Formula & Space group & Case & Theory & Remark & Substitutional energy [eV] \\
\hline
ordered Si0.75Ge0.25O2 & Cmmm, #65 & Ga substituting for Si (GaSi) (site 2 of 2), 1 in 6 & r2SCAN meta-GGA & - & 4.63 \\
ordered Ge0.5Si2.5N4 & Pm, #6 & Al substituting for Si (AlSi) (site 4 of 5), 1 in 10 & SevenNet-l3i5+D3(BJ) (machine-learned potential) & - & 1.52 \\
C1 Zn2 & Pnnm, #58 & Pt substituting for Zn (PtZn), 1 in 16 & MACE-MPA-0 (machine-learned potential) & - & -0.35 \\
LiInOTe & Pmm2 & Sn substituting for In, 1 in 8 & GGA-PBE & doubtful: it includes the strain energy of another functional's geometry & 0.17 \\